Calculated properties

optB88-vdW predicts that SnZrS2Te2 (Cm) has a density of states within about 0.2 eV of the Fermi level of 0.230 states/eV per atom.
DFT-HSE06 predicts that Pd2Au2Zn (I4/mmm) has a density of states within about 0.2 eV of the Fermi level of 0.211 states/eV per atom, a shear modulus (Hill average) of 39.00 GPa, a Young's modulus (Hill average) of 107.7 GPa, an elastic constant C11 of 186.1 GPa, an elastic constant C12 of 118.3 GPa and an elastic constant C13 of 141.9 GPa.
optB88-vdW gives WVZr (Imma) a density of states within about 0.2 eV of the Fermi level of 1.182 states/eV per atom.
DFT-HSE06 gives In2Pd3Ge (P6/mmm) a density of states within about 0.2 eV of the Fermi level of 0.406 states/eV per atom.
TM gives 2H-TaSe2 (P63/mmc) ([1-100] axis strained by +1.6%, remaining dimensions unchanged) a density of states within about 0.2 eV of the Fermi level of 0.814 states/eV per atom.
WC gives HgGeS (P3m1) a density of states within about 0.2 eV of the Fermi level of 0.195 states/eV per atom and a mean Fermi velocity of 6.791 10⁵ m/s.
DFT-PBEsol predicts that Zn2InPdBa (I4mm) has a density of states within about 0.2 eV of the Fermi level of 0.571 states/eV per atom, a shear modulus (Hill average) of 11.80 GPa, a Young's modulus (Hill average) of 33.21 GPa, an elastic constant C11 of 109.3 GPa, an elastic constant C12 of 15.91 GPa and an elastic constant C13 of 51.56 GPa.
DFT-r2SCAN gives Y2InC (R-3m) (remark: doubtful: the average over energy may be far from the value at the Fermi level itself, and can even change the other way) a density of states within about 0.2 eV of the Fermi level of 0.587 states/eV per atom.
TPSS predicts that ordered Mg0.5Cd0.5PbSb2 (I-4) has a density of states within about 0.2 eV of the Fermi level of 0.067 states/eV per atom.
DFT-HSE06 predicts that Cu3TaTi2 (P2/m) (at the lattice parameters of Ti2TaAl3) has a density of states within about 0.2 eV of the Fermi level of 0.906 states/eV per atom.
vdW-DF-C09 predicts that Ba3AlO (Pm-3m) has a density of states within about 0.2 eV of the Fermi level of 0.924 states/eV per atom.
DFT (LDA) gives Mn4GaAl (Cmmm) a density of states within about 0.2 eV of the Fermi level of 1.020 states/eV per atom.
LAK gives IrCu4Al5 (P4/m) a density of states within about 0.2 eV of the Fermi level of 0.238 states/eV per atom.
LAK predicts that ordered Ta1.5Nb1.5Pt (R32) (remark: doubtful: the average over energy may be far from the value at the Fermi level itself, and can even change the other way) has a density of states within about 0.2 eV of the Fermi level of 1.012 states/eV per atom.
DFT-PBEsol gives NiCu3 (P63/mmc) a density of states within about 0.2 eV of the Fermi level of 0.483 states/eV per atom.
BLYP predicts that Cu2NiSi (I4/mmm) has a density of states within about 0.2 eV of the Fermi level of 0.370 states/eV per atom and a mean Fermi velocity of 6.507 10⁵ m/s.